Computed values

transition-state theory on optB88-vdW//r2SCAN+rVV10 gives the reaction MoO2Cl2 → MoOCl2* + O* at a full inhibitor layer of hexafluoroacetylacetone (enol) (bound by Hhfac → C5HO2F6* + ½ H2; 2.6 per nm²) on bare Mo(110) (1.54 nm² cell, gas at 10 Pa) (remark: not checked against measurements; from a constrained structure, not a true saddle; other bonds change too; the inhibitors move aside, over an unknown barrier; the rate leaves out the wait in a deeper state, so may be far too fast; the top may be a constrained point on the way into the layer; with estimated vibrations) a log10 of the net rate per site in s⁻¹ at 250 °C, for this reaction in the absence of competing ones of -8.5, a log10 of the net rate per site in s⁻¹ at 400 °C, for this reaction in the absence of competing ones of -6.7 and a log10 of the net rate per site in s⁻¹ at 550 °C, for this reaction in the absence of competing ones of -5.5.

HSE06-D3//r2SCAN+rVV10 predicts that benzene adsorbed on bare anatase TiO2(101) (undissociated, 0.86 molecules/nm²) has an adsorption energy (negative if bound) of -0.74 eV.

PBEsol predicts that rutile TiO2 ((110) film strained 50% of the way to the lattice of IrO2, space group Cmm2, the ideal rutile cell's axes a ≤ b) (remark: not checked against measurements; undoped rutile TiO2 comes out much too soft) has an average a-axis polar displacement of titanium atoms of 0.000 Å, a polar displacement parallel to b averaged over titanium sites of 0.000 Å and an avg. Ti polar shift ∥ c of 0.143 Å.

r2SCAN-D4//ωB97X-D3(BJ) gives the gas-phase reaction HfI4 + Si(OOH)(OSiH3)3 → Hf(OOSi(OSiH3)3)I3 + HI (second reactant: a molecular model of a hydroperoxide; surface modeled: silica) (remark: not checked against measurements; the new group bends back onto the metal, which a surface may not allow) a ΔrH(298 K) of -40.6 kJ mol⁻¹.

PW6B95-D3(BJ)//ωB97X-D3(BJ) gives the product complex of the gas-phase protolysis Cu(Me-amd) + HI → CuI + HMe-amd (singlet; HMe-amd: N,N'-dimethylacetamidine, Me-amd: N,N'-dimethylacetamidinate) (remark: not checked against measurements) a relative enthalpy ΔH at 298 K (isolated reactants taken as zero) of -299.1 kJ mol⁻¹.

r2SCAN-D4//PBE0-D3(BJ) gives the gas-phase reaction Cu(hfac)2 → Cu(hfac)(CF3) + CF3C(O)CHCO (hfac: hexafluoroacetylacetonate) (remark: not checked against measurements) a ΔrH(298 K) of 239.3 kJ mol⁻¹.

transition-state theory on rev-vdW-DF2//r2SCAN+rVV10 predicts that the reaction RuO4 → RuO4* (in which the surface's Si-N bond parts) at a full inhibitor layer of 1,2,4-triazole (bound by triazole + NH2* → C2H2N3* + NH3; 3.4 per nm²) on amorphous Si3N4, surface groups: 4.3 NH2/nm² + 4.3 NH/nm² (in-plane cell area 1.16 nm², pressure of the gas 10 Pa) (remark: not checked against measurements; a structure isn't fully relaxed; from a constrained structure, not a true saddle; its edge-sharing tetrahedra may be unusually reactive; one patch of a glass that a learned potential made; the final products' energy is unknown; the slab has a lower form; with estimated vibrations) has a log10 of the net rate per site in s⁻¹ at 150 °C, for this reaction in the absence of competing ones of -34.5, a log10 of the net rate per site in s⁻¹ at 250 °C, for this reaction in the absence of competing ones of -27.8 and a log10 of the net rate per site in s⁻¹ at 350 °C, for this reaction in the absence of competing ones of -23.2.

r2SCAN predicts that the H_i-F_O complex in hafnium zirconate in #7 (ordered alloy, ground-state structure in each charge state) (remark: not checked against measurements) has a relaxation volume in charge state -2 with the Fermi level at the valence band maximum of 7.1 Å^3, a defect relaxation volume in charge state -2 at EF = E_CBM of 2.9 Å^3, a biaxial strain coefficient of the formation energy ((001) plane, tensile strain positive) in charge state -2, Fermi energy at the valence-band maximum of -30 meV/% and a strain derivative of the defect formation energy under uniaxial tension along [100], charge state -2, Fermi level at the VBM of 50 meV/%.

optB88-vdW//r2SCAN+rVV10 predicts that 1,3-diisopropylimidazol-2-ylidene adsorbed on methylated amorphous SiO2 with 2.8 Si-CH3/nm² and 1.4 OH/nm² (model of SiOCH) (1.45 nm² supercell) (remark: not checked against measurements; one patch of a glass that a learned potential made; the slab may have a lower form) has an E_ads of the molecule (negative = bound) of -1.13 eV.

RPBE + Boltzmann transport predicts that Zr2Si in I4/mcm (remark: the same calculation in r2SCAN missed its lab check) has an electron mean free path λ along a at 295 K, from the ρλ product and the phonon-limited resistivity of 8.17 nm, an EMFP at 295 K, ∥ c (ρλ product / phonon-limited resistivity) of 8.89 nm, a current-weighted electron MFP along a at 295 K of 8.67 nm and a current-weighted electron mean free path along the c axis at 295 K of 9.78 nm.

PBE0-D3(BJ)//ωB97X-D3(BJ) predicts that the gas-phase dissociative electron attachment e⁻ + HiPr-amd → iPr-amd⁻ + H (parent molecule: N,N'-diisopropylacetamidine) (remark: not checked against measurements) has a 0 K thermochemical limit for the reaction of 2.16 eV.

r2SCAN + Landauer transport predicts that interstitial C at the asymmetric 53° grain boundary (12 -10 -2 3)/(-4 -6 10 13) in hcp Ru (site ranked 1 of 123 from the most stable by a learned potential, 0.77 solute atoms per nm²) (remark: this method missed its lab check on pure metals' clean boundaries) has a ΔγGB (specific resistance change from the clean GB) of -0.006 fΩ m², a specific resistance of 0.781 fΩ m², an averaged electron reflection probability from the (12 -10 -2 3)-oriented grain of 51.7 %, an averaged electron reflection probability from the (-4 -6 10 13)-oriented grain of 58.9 % and an areal Landauer conductance of 0.7083 ×10¹⁵ S/m².

r2SCAN+rVV10 gives polar orthorhombic (Pca21) ZrO2 with La on 6.25% of the cation sites and compensating vacancies on 1.56% of the O sites ((111)-oriented film at +2% biaxial strain, single Zr30La2O63 special quasirandom structure) a Q_Bader(La), mean of 2.15 e, a Q_Bader(Zr), mean of 2.68 e and a Q_Bader(O), mean of -1.35 e.

HSE06 on r2SCAN+rVV10 geometries predicts that Y-doped wurtzite GaN with Y on 33.3% of cation sites (fully relaxed Ga32Y16N48 supercell, one special quasi-random structure) (remark: this method missed its lab check) has a computed VBM–CBM gap (counting any defect levels) of 3.06 eV.

r2SCAN gives Os on Ga's site in wurtzite GaN in P63mc (net spin 1 μB at charge +2 and 0 μB at charge +1) (remark: this method missed its lab check) a double donor level (2+/1+) above Ev of 0.64 eV and a double donor level (2+/1+) below Ec of 1.73 eV.

r2SCAN+rVV10//rev-vdW-DF2 predicts that the reaction CH2C(O)CHCO* + O* → CHC(O)CHCO* + OH* on Co(0001) (remark: the same calculation in rev-vdW-DF2 missed its lab check) has a ΔE‡ from the separately adsorbed reactants of 1.53 eV.